DFT results

We ran r²SCAN+rVV10 on a top Y atom (originally bonded to 5 O) carrying 1 CF3COO (the surface has 1 H on its O atoms) on (111)-oriented bixbyite Y2O3 with a clean surface (1.94 nm² cell) (remark: a state may be metastable) and found that its net Bader charge on the Y atom is 2.23 e, its combined Bader charge of the ligands is -0.89 e, its distance the Y atom is displaced outwards is 0.08 Å, its smallest bond length linking the yttrium atom to the surface is 2.19 Å and its number of unbroken bonds between the Y atom and the surface is 5.